We ran GGA-PBEsol on RhPt5 (P4/mmm, tetragonal) (+3% biaxial strain in the (001) plane) and found that its D(E) averaged from about 0.2 eV below to about 0.2 eV above E_F is 1.808 states/eV per atom, its E_strain is 22.16 meV atom⁻¹ and its mean in-plane normal stress in the tension-positive convention is 7.311 GPa.

When Ir2Al3 (I4/mmm, tetragonal) is calculated with r2SCAN meta-GGA, the D(E) averaged from about 0.2 eV below to about 0.2 eV above E_F is 0.592 states/eV per atom.

When TaWIr6 (P-6m2) (+2% biaxial strain in the (0001) plane) is calculated with DFT-LDA, the D(E) averaged from about 0.2 eV below to about 0.2 eV above E_F is 0.464 states/eV per atom.

When Ti2FeIr2CoAl2 (P-4m2) is calculated with HSE06 hybrid DFT, the D(E) averaged from about 0.2 eV below to about 0.2 eV above E_F is 0.108 states/eV per atom, the spin polarization near the Fermi level is 100 % and the maximum site-projected spin moment is 1.611 μB.

We ran BEEF-vdW on Fe6TlSn (P4/mmm, tetragonal) (no spin) and found that its D(E) averaged from about 0.2 eV below to about 0.2 eV above E_F is 2.269 states/eV per atom.

We ran SOGGA on Hf2ZnAl (P4/mmm, tetragonal) and found that its D(E) averaged from about 0.2 eV below to about 0.2 eV above E_F is 0.785 states/eV per atom, its mean carrier speed at the Fermi energy is 3.699 10⁵ m/s and its ΔE (vs. Pmmm phase) is -6.83 meV atom⁻¹.

We ran GGA-PBEsol on LiCa2RuO6 (I4/m, tetragonal) (+1.6% uniaxial strain along [110]) and found that its D(E) averaged from about 0.2 eV below to about 0.2 eV above E_F is 0.459 states/eV per atom, its spin polarization near the Fermi level is 39.92 %, its maximum site-projected spin moment is 0.371 μB, its E_strain is 0.996 meV atom⁻¹ and its uniaxial stress (+ tensile, − compressive) is 1.759 GPa.

When NiIn4Ag (P4/mmm, tetragonal) (+1% biaxial strain in the (001) plane) is calculated with r2SCAN meta-GGA, the D(E) averaged from about 0.2 eV below to about 0.2 eV above E_F is 0.398 states/eV per atom.

We ran rev-vdW-DF2 on fluorite-type PtSn2 (Fm-3m, cubic) (+6.75% shear strain between [110] and [001]) and found that its D(E) averaged from about 0.2 eV below to about 0.2 eV above E_F is 0.397 states/eV per atom, its mean carrier speed at the Fermi energy is 8.198 10⁵ m/s, its E_strain is 7.900 meV atom⁻¹ and its shear stress τ is 1.300 GPa.

When Sr2ZrPt3Sb4 (P-4m2) (+1.2% biaxial strain in the (001) plane) is calculated with HSE06 hybrid DFT, the D(E) averaged from about 0.2 eV below to about 0.2 eV above E_F is 0.349 states/eV per atom.

When Fe2NiSn (P4/mmm, tetragonal) (on the lattice of Ir2NiSn) is calculated with GGA-PBEsol, the D(E) averaged from about 0.2 eV below to about 0.2 eV above E_F is 1.042 states/eV per atom, the mean carrier speed at the Fermi energy is 2.450 10⁵ m/s, the spin polarization near the Fermi level is -40.12 % and the maximum site-projected spin moment is 2.580 μB.

We ran r2SCAN meta-GGA on TaW6Co (P4/mmm, tetragonal) and found that its D(E) averaged from about 0.2 eV below to about 0.2 eV above E_F is 0.492 states/eV per atom, its spin polarization near the Fermi level is 9.90 % and its maximum site-projected spin moment is 1.792 μB.